Computed values

crystal  symmetry  functional  result
YAgSnS3  No. 11  DFT (r2SCAN)  effective hole mass parallel to b 0.50 m0; mh* (17° from a*) 1.1 m0; hole band mass in a direction inclined at 17° to [001] 1.3 m0
ZnNb6S8  P-3  DFT (r2SCAN)  unscreened Drude plasma energy 2.45 eV; minimum unscreened plasma energy over polarizations 1.44 eV; lowest volume plasmon energy Ep 21.42 eV; solar absorptivity of the opaque material 56 %; daylight transmittance of a 10 nm film 28 %; hyperbolic window width 0.13 eV